TiMoGa in I4/mmm was studied in DFT-r2SCAN, where its resistivity times mean free path along worst axis equals 13.3 ×10⁻¹⁶ Ω m².